Crystal & Space group & Functional & Reflectance (450 nm) [%] & Reflectance (550 nm) [%] & Reflectance (633 nm) [%] & Reflectance (650 nm) [%] \\
\hline
EuRh2P2 & No. 139 & r2SCAN & 47 & 49 & 52 & 52 \\
monoclinic PdBi2 & - & r2SCAN & 65 & 65 & 65 & 65 \\
Zr3OsCu & No. 63 & r2SCAN & 51 & 55 & 57 & 57 \\
SrMg4Ge2 & P42/mnm & r2SCAN & 57 & 58 & 56 & 56 \\
CaLaCuSn & No. 216 & r2SCAN & 60 & 55 & 46 & 44 \\
ZrIrSn & No. 189 & r2SCAN & 53 & 50 & 48 & 47 \\
La3Zn8Al3 & Immm & r2SCAN & 61 & 63 & 62 & 62 \\
BaMg2Ag3 & No. 63 & r2SCAN & 66 & 68 & 72 & 73 \\
ZrTiCSb & No. 164 & r2SCAN & 42 & 52 & 53 & 54 \\
HfCu2Ga2 & No. 139 & r2SCAN & 38 & 49 & 47 & 47 \\
Ti4IrPd & No. 123 & r2SCAN & 56 & 60 & 58 & 58 \\
Y5Rh4Au & No. 123 & r2SCAN & 35 & 39 & 60 & 62 \\
AgCuHgSnS4 & No. 82 & r2SCAN & 24 & 24 & 26 & 27 \\
BaCuSi2 & No. 59 & r2SCAN & 49 & 47 & 41 & 40 \\
Y6Zn2Ga & No. 71 & r2SCAN & 50 & 53 & 59 & 59 \\
LaPtP & P-6m2 & r2SCAN & 42 & 39 & 43 & 45 \\